First-principles data

[PBEsol] Sc4CuAu3 (Im-3m): ΔH_f = -0.68 eV atom⁻¹